[r2SCAN+rVV10] vacancy-compensated Ho-doped Pca2₁ Hf₀.₅Zr₀.₅O₂, Ho on 6.25% of cation sites and vacancies on 1.56% of O sites, stress-free, one quasi-random Hf15Zr15Ho2O63 cell: effective coordination number (ECN) of Ho = 6.4, mean bond length at Ho sites = 2.258 Å, effective coordination number (ECN) of Hf = 6.7, mean bond length at Hf sites = 2.131 Å, effective coordination number (ECN) of Zr = 6.6, mean bond length at Zr sites = 2.142 Å